Simulation summary

Calculations on NaSbSe<sub>2</sub> [Fd-3m] (carriers: both) with HSE06 yield a smallest HSE06-calculated vertical energy distance from the hole band to the next band near the VB edge of 0.00 eV and a largest effective mass over electrons and holes and all directions in HSE06 of 1.22 m0.